DFT results

SnReS2Se2 (P3m1) (-3% uniaxial strain along [11-20]) was studied in r2SCAN+rVV10 (remark: doubtful: it includes the strain energy of another functional's geometry), where its energy relative to the unstrained cell equals 6.682 meV/atom.
orthorhombic ordered Sn0.5Ge0.5 (I212121, No. 24) (-1.6% biaxial strain in the (001) plane) was studied in PET-OMat-S (machine-learned potential), where its energy relative to the unstrained cell equals 3.637 meV/atom and its mean in-plane stress, positive in tension equals -1.237 GPa.
tetragonal ordered Hf0.5Zr0.5O2 (P-4m2, No. 115) (+0.8% biaxial strain in the (001) plane) was studied in DFT-PBE, where its energy relative to the unstrained cell equals 2.240 meV/atom and its mean in-plane stress, positive in tension equals 4.271 GPa.
Within DFT-r2SCAN, orthorhombic ordered Ta0.5Nb0.5P (Imm2, No. 44) (+1% uniaxial strain along [100]) is found to have an energy relative to the unstrained cell of 1.108 meV/atom and a uniaxial stress, positive in tension of 2.349 GPa.
Within DFT-PBEsol, monoclinic yttrium niobate (YNbO4) (P21/c, No. 14) (+2.4% biaxial strain in the (001) plane, other dimensions held) is found to have an energy relative to the unstrained cell of 16.33 meV/atom and a mean in-plane stress, positive in tension of 8.361 GPa.
NiFe (R-3m) (-0.8% biaxial strain in the (0001) plane) was studied in MACE-MPA-0 (machine-learned potential), where its energy relative to the unstrained cell equals 1.514 meV/atom and its mean in-plane stress, positive in tension equals -2.690 GPa.
orthorhombic ordered Sn0.5Ge0.5O2 (Cmmm, No. 65) (-1.5% uniaxial strain along [001]) was studied in DFT-PBEsol, where its energy relative to the unstrained cell equals 2.723 meV/atom and its uniaxial stress, positive in tension equals -5.316 GPa.
β-silicon nitride (P63/m, No. 176) (+2% biaxial strain in the (10-10) plane, other dimensions held) was studied in PET-OMat-S+D3(BJ) (machine-learned potential), where its energy relative to the unstrained cell equals 14.45 meV/atom and its mean in-plane stress, positive in tension equals 10.63 GPa.
2H-copper indium oxide (+2.4% biaxial strain in the (0001) plane) was studied in PET-OMAD-S+D3(BJ) (machine-learned potential), where its energy relative to the unstrained cell equals 9.207 meV/atom and its mean in-plane stress, positive in tension equals 4.420 GPa.
Within SevenNet-0 (machine-learned potential), orthorhombic ordered Sn0.5Si0.5O2 (Cmmm, No. 65) (-2% biaxial strain in the (001) plane) is found to have an energy relative to the unstrained cell of 10.18 meV/atom and a mean in-plane stress, positive in tension of -8.097 GPa.
Within GFN1-xTB (tight binding), wurtzite InN (P63mc) (-1% biaxial strain in the (10-10) plane) is found to have an energy relative to the unstrained cell of 1.391 meV/atom and a mean in-plane stress, positive in tension of -1.298 GPa.
Within DFT-PBE, a sheet of Mo2SSe3 (-1% uniaxial strain in its plane, at right angles to a shortest lattice vector) is found to have an energy relative to the unstrained cell of 1.063 meV/atom and a uniaxial stress, positive in tension of -1.091 N/m.
trigonal ordered WSe1.75Te0.25 (P3m1, No. 156) (+2% biaxial strain in the (0001) plane, other dimensions held) was studied in PET-OMAD-S+D3(BJ) (machine-learned potential), where its energy relative to the unstrained cell equals 11.67 meV/atom and its mean in-plane stress, positive in tension equals 4.681 GPa.
Within SevenNet-0 (machine-learned potential), CuAlCr4S8 (F-43m) (+1% uniaxial strain along [111]) is found to have an energy relative to the unstrained cell of 0.532 meV/atom and a uniaxial stress, positive in tension of 0.974 GPa.
Within PET-OMat-S (machine-learned potential), monoclinic CuCo2AlO4 (copper cobalt aluminum oxide) (C2/m, No. 12) (+1% biaxial strain in the (001) plane) is found to have an energy relative to the unstrained cell of 2.222 meV/atom and a mean in-plane stress, positive in tension of 3.489 GPa.
Within CHGNet 0.3.0 (machine-learned potential), rhombohedral Mg2CdZn5Se8 (magnesium cadmium zinc selenide) (R3m, No. 160) (-1% biaxial strain in the (0001) plane) is found to have an energy relative to the unstrained cell of 0.935 meV/atom and a mean in-plane stress, positive in tension of -0.583 GPa.
Within MACE-MPA-0 (machine-learned potential), 4H-SiC (P63mc) (+0.5% biaxial strain in the (10-10) plane) is found to have an energy relative to the unstrained cell of 0.848 meV/atom and a mean in-plane stress, positive in tension of 2.544 GPa.
α-Ti (P63/mmc) (+1% biaxial strain in the (0001) plane) was studied in GFN1-xTB (tight binding), where its energy relative to the unstrained cell equals 3.794 meV/atom and its mean in-plane stress, positive in tension equals 2.503 GPa.
Within MACE-MPA-0 (machine-learned potential), Na2Ti2Sb2O (I4/mmm) (+3.6% biaxial strain in the (110) plane) is found to have an energy relative to the unstrained cell of 16.95 meV/atom and a mean in-plane stress, positive in tension of 3.273 GPa.
Within DFT-PBEsol, titanium dioxide(B) (C2/m, No. 12) (+2.4% biaxial strain in the (010) plane) is found to have an energy relative to the unstrained cell of 12.67 meV/atom and a mean in-plane stress, positive in tension of 7.050 GPa.
A sheet of BiTeCl (+1.6% uniaxial strain along a shortest lattice vector, other dimensions held) was studied in DFT-PBEsol, where its energy relative to the unstrained cell equals 0.834 meV/atom and its uniaxial stress, positive in tension equals 0.479 N/m.
Within PET-MAD-S 1.6 (machine-learned potential), orthorhombic Cd5Ga3 intermetallic (Pmmm, No. 47) (+3% biaxial strain in the (010) plane, other dimensions held) is found to have an energy relative to the unstrained cell of 11.96 meV/atom and a mean in-plane stress, positive in tension of 2.841 GPa.
trigonal ordered Sn0.25Si0.25Ge0.5 (P3m1, No. 156) (+1.6% biaxial strain in the (0001) plane) was studied in DFT (LDA), where its energy relative to the unstrained cell equals 5.410 meV/atom and its mean in-plane stress, positive in tension equals 2.131 GPa.
Within PET-MAD-S 1.6 (machine-learned potential), Ga2Al2P3As (Pm) (+2.4% uniaxial strain along [100]) is found to have an energy relative to the unstrained cell of 4.469 meV/atom and a uniaxial stress, positive in tension of 2.848 GPa.
monoclinic InGaAl2O6 (indium gallium aluminum oxide) (Cm, No. 8) (+4.5% biaxial strain in the (100) plane, other dimensions held) was studied in MACE-MPA-0 (machine-learned potential), where its energy relative to the unstrained cell equals 49.32 meV/atom and its mean in-plane stress, positive in tension equals 14.01 GPa.
Within DFT-PBEsol, tetragonal Ba2MnCdO4 (barium manganese cadmium oxide) (P4/mmm, No. 123) (-1.2% biaxial strain in the (001) plane) (remark: doubtful) is found to have an energy relative to the unstrained cell of 3.080 meV/atom.
Within PET-OMat-S (machine-learned potential), monoclinic CeYCo4Si4 (cerium yttrium cobalt silicide) (C2/m, No. 12) (+2% biaxial strain in the (001) plane) is found to have an energy relative to the unstrained cell of 9.505 meV/atom and a mean in-plane stress, positive in tension of 4.924 GPa.
Within DFT-PBEsol, orthorhombic Pb2ZrSnO6 (lead zirconium tin oxide) (Amm2, No. 38) (-2% biaxial strain in the (001) plane) (remark: doubtful) is found to have an energy relative to the unstrained cell of 8.434 meV/atom.
Within DFT-PBEsol, rhombohedral Al2CTe (R3m, No. 160) (+3% shear strain between [1-100] and [0001]) is found to have an energy relative to the unstrained cell of 0.936 meV/atom and a shear stress of 0.526 GPa.
Within PET-MAD-S 1.6+D3(BJ) (machine-learned potential), WMo3S3Se5 (P3m1) (-1.5% biaxial strain in the (0001) plane) is found to have an energy relative to the unstrained cell of 6.441 meV/atom and a mean in-plane stress, positive in tension of -3.682 GPa.
Within MACE-MPA-0 (machine-learned potential), monoclinic BaCaMg4P4 (barium calcium magnesium phosphide) (P2/m, No. 10) (+3% biaxial strain in the (100) plane, other dimensions held) is found to have an energy relative to the unstrained cell of 18.83 meV/atom and a mean in-plane stress, positive in tension of 3.992 GPa.
SiO2 (Pccn) (+1% biaxial strain in the (100) plane) was studied in DFT-r2SCAN, where its energy relative to the unstrained cell equals 1.603 meV/atom and its mean in-plane stress, positive in tension equals 2.123 GPa.